DFT results

When a two-dimensional crystal of TaMoSe4 is calculated with DFT-PBEsol, the work function φ is 5.46 eV.
We ran DFT (r2SCAN) on tetragonal Pb2NbSnO6 [I4/m, tetragonal] (keeping the Ba2NbSnO6 lattice) and found that its average distance from each atom to its closest neighbor is 2.173 Å and its ⟨d_NN⟩ (Pb site, 12-fold coordination) is 2.987 Å.